At the DFT (PBEsol) level, TaWTi₃C₅ in R3m, no. 160 (using the ZrWTi₃C₅ cell parameters) shows a density of states N(E) averaged over approximately E_F ± 0.2 eV of 0.320 states/eV per atom. At the PET-MAD-S 1.6 (machine-learned potential) level, AgIn6Sn in P4/mmm (remark: doubtful: it relaxed to a cell whose proportions differ from the given one's by over 8%) shows a bulk modulus K of 47 GPa. According to DFT (r2SCAN), Ti₂Ni₄CdGa in P4/mmm, no. 123 has a lowest zone-center optical phonon frequency (negative if imaginary) of 61.90 cm^-1. According to LDA (VWN), Fe₅Hg in Cmmm, no. 65 has a density of states N(E) averaged over approximately E_F ± 0.2 eV of 0.836 states/eV per atom, a degree of spin polarisation around E_F of -29.62 % and a maximum spin magnetic moment on a single atom of 2.451 μB.